First-principles data

Q: What does r2SCAN+rVV10 give for trigonal La2NF2 (No. 164)?
A: The formation energy is -3.06 eV per atom.

Task: estimate the DFT (r2SCAN) result for orthorhombic BeNa2Se2 (No. 72).
Answer: formation energy -1.16 eV per atom